MS-B86bl gives B2CoNi2Sc (space group Cccm, no. 66) an electronic DOS in a window of about ±0.4 eV centered on the Fermi energy of 0.401 states/eV per atom. HISS gives Ag2BaGa6Sr (space group Amm2, no. 38) an electronic DOS in a window of about ±0.4 eV centered on the Fermi energy of 0.303 states/eV per atom and an E_mix (ref. BaAgGa3 and SrAgGa3, both I4mm) of -0.977 meV/atom. HSE06 hybrid DFT gives RhAu2Zn3 (space group P4/mmm) an electronic DOS in a window of about ±0.4 eV centered on the Fermi energy of 0.204 states/eV per atom. r2SCAN meta-GGA predicts that AuOsRuSc3 (space group I4/mmm, no. 139) has an electronic DOS in a window of about ±0.4 eV centered on the Fermi energy of 0.398 states/eV per atom, a Γ-point frequency of the computational cell's topmost phonon branch of 324.4 cm⁻¹ and an E_mix (ref. Sc3Ru2Au and Sc3Os2Au, both P4/mmm) of -2.562 meV/atom. HSE06 hybrid DFT predicts that tetragonal Ge2Mo has an electronic DOS in a window of about ±0.4 eV centered on the Fermi energy of 0.106 states/eV per atom and a Γ-point frequency of the computational cell's topmost phonon branch of 280.5 cm⁻¹. r²SCAN+rVV10 gives Hf2ScZr2 (space group C2/m, no. 12) an electronic DOS in a window of about ±0.4 eV centered on the Fermi energy of 1.332 states/eV per atom and an E_mix (ref. ScZr4 and ScHf4, both I4/m) of 0.755 meV/atom. HISS predicts that C3NTi4V4 (space group I4mm, no. 107) has an electronic DOS in a window of about ±0.4 eV centered on the Fermi energy of 0.376 states/eV per atom. BEEF-vdW predicts that Co2FeGa4 (space group I4/mmm, no. 139) has an electronic DOS in a window of about ±0.4 eV centered on the Fermi energy of 0.602 states/eV per atom and a maximum local spin moment of 0.000 μB. HSE06 hybrid DFT gives AuInNi2 (space group F222, no. 22) an electronic DOS in a window of about ±0.4 eV centered on the Fermi energy of 0.387 states/eV per atom and a Γ-point frequency of the computational cell's topmost phonon branch of 207.5 cm⁻¹. r²SCAN+SOC gives HfN6Nb4Ta (space group P-6m2, no. 187) an electronic DOS in a window of about ±0.4 eV centered on the Fermi energy of 0.230 states/eV per atom. optB88-vdW gives La4CuAu2Ge (space group Pmm2) an electronic DOS in a window of about ±0.4 eV centered on the Fermi energy of 0.967 states/eV per atom. BEEF-vdW predicts that AuCuPd8 (space group Cmmm, no. 65) has an electronic DOS in a window of about ±0.4 eV centered on the Fermi energy of 1.515 states/eV per atom and an E_mix (ref. Pd4Cu and Pd4Au, both I4/mmm) of 0.303 meV/atom. DFT-LDA predicts that CuAu-I-type MnPd has an electronic DOS in a window of about ±0.4 eV centered on the Fermi energy of 0.518 states/eV per atom and a maximum local spin moment of 3.600 μB. Measurements on MnPd (CuAuI type, P4/mmm) find an ordered moment of 4.4 μB (for Mn, 298 K, neutron diffraction). HSE06 hybrid DFT gives Pd2PtTl (space group C2/m, no. 12) an electronic DOS in a window of about ±0.4 eV centered on the Fermi energy of 0.547 states/eV per atom. vdW-DF-cx predicts that Al4Cu4MoV3 (space group I4mm, no. 107) has an electronic DOS in a window of about ±0.4 eV centered on the Fermi energy of 0.500 states/eV per atom. GGA-PBEsol predicts that FeLaSi3 (space group Fmm2, no. 42) (remark: doubtful) has an electronic DOS in a window of about ±0.4 eV centered on the Fermi energy of 0.460 states/eV per atom. WC predicts that TaV (space group Pm-3m, no. 221) (1 + 1 superlattice) has an electronic DOS in a window of about ±0.4 eV centered on the Fermi energy of 1.623 states/eV per atom, a Drude plasma energy ħω_p averaged over directions of 8.215 eV and a ρ × λ (directional average) of 3.840 10⁻¹⁶ Ω m². vdW-DF3-opt1 predicts that Ni2PdZn3 (space group P4/mmm, no. 123) has an electronic DOS in a window of about ±0.4 eV centered on the Fermi energy of 0.371 states/eV per atom. MS-B86bl predicts that AgAl4Co4Cu (space group Pm, no. 6) has an electronic DOS in a window of about ±0.4 eV centered on the Fermi energy of 0.575 states/eV per atom, a spin polarisation in the vicinity of the Fermi level of -28.19 % and a maximum local spin moment of 1.372 μB. GGA-PBEsol gives Al3Fe4Ge (space group Im-3m, no. 229) an electronic DOS in a window of about ±0.4 eV centered on the Fermi energy of 1.036 states/eV per atom, a spin polarisation in the vicinity of the Fermi level of -40.82 %, an arithmetic mean of the Voigt and Reuss shear moduli of 117.9 GPa, a Young's modulus E in the Hill approximation of 296.3 GPa, a Γ-point frequency of the computational cell's topmost phonon branch of 406.2 cm⁻¹ and a maximum local spin moment of 0.447 μB. AM05 gives VSiGe (space group P3212) an electronic DOS in a window of about ±0.4 eV centered on the Fermi energy of 0.495 states/eV per atom and an E_mix (ref. VGe2 and VSi2, both P6222) of 35.52 meV/atom. r2SCAN meta-GGA gives Sc2MnRu3Si4 (space group C222) an electronic DOS in a window of about ±0.4 eV centered on the Fermi energy of 0.520 states/eV per atom, a spin polarisation in the vicinity of the Fermi level of -8.64 %, a Γ-point frequency of the computational cell's topmost phonon branch of 470.7 cm⁻¹, a maximum local spin moment of 3.053 μB and an E_mix (ref. ScMn2Si2 and ScRu2Si2, both I4/mmm) of 16.45 meV/atom. r2SCAN meta-GGA gives C8Mo2Ti3Zr3 (space group P3m1, no. 156) an electronic DOS in a window of about ±0.4 eV centered on the Fermi energy of 0.517 states/eV per atom. r2SCAN meta-GGA gives In2Ni3Sn (space group R32, no. 155) an electronic DOS in a window of about ±0.4 eV centered on the Fermi energy of 0.478 states/eV per atom and a Γ-point frequency of the computational cell's topmost phonon branch of 230.4 cm⁻¹. SOGGA predicts that BaCa4Cd (space group P4/mmm) has an electronic DOS in a window of about ±0.4 eV centered on the Fermi energy of 1.156 states/eV per atom. r2SCAN meta-GGA predicts that Ge2MoTi3 (space group P2/m, no. 10) has an electronic DOS in a window of about ±0.4 eV centered on the Fermi energy of 0.665 states/eV per atom. LAK predicts that Pt3S2Se6 (space group P1, no. 1) has an electronic DOS in a window of about ±0.4 eV centered on the Fermi energy of 0.406 states/eV per atom. GGA-PBEsol gives A15 PtTi3 an electronic DOS in a window of about ±0.4 eV centered on the Fermi energy of 1.211 states/eV per atom. GGA-PBEsol gives CuIrY2 (space group P4/mmm, no. 123) an electronic DOS in a window of about ±0.4 eV centered on the Fermi energy of 0.606 states/eV per atom, an arithmetic mean of the Voigt and Reuss shear moduli of 42.82 GPa, a Young's modulus E in the Hill approximation of 113.7 GPa, a Γ-point frequency of the computational cell's topmost phonon branch of 194.8 cm⁻¹, an E_mix (ref. YIr and YCu, both Pm-3m) of -39.36 meV/atom and a Poisson's ratio from the Hill-averaged bulk and shear moduli of 0.328. r2SCAN meta-GGA gives Fe6Co3Si2Ge (space group C2/m) an electronic DOS in a window of about ±0.4 eV centered on the Fermi energy of 0.711 states/eV per atom, a spin polarisation in the vicinity of the Fermi level of -38.90 %, a Γ-point frequency of the computational cell's topmost phonon branch of 355.1 cm⁻¹, a maximum local spin moment of 2.776 μB and an E_mix (ref. Fe2CoGe and Fe2CoSi, both P4/mmm) of 6.027 meV/atom. AM05 gives Ir3Rh3TaV2Zn3 (space group Imm2, no. 44) an electronic DOS in a window of about ±0.4 eV centered on the Fermi energy of 0.599 states/eV per atom. vdW-DF-cx gives NbS8Ta3 (space group R-3m, no. 166) (on the lattice of Ta3NbSe8) an electronic DOS in a window of about ±0.4 eV centered on the Fermi energy of 0.525 states/eV per atom.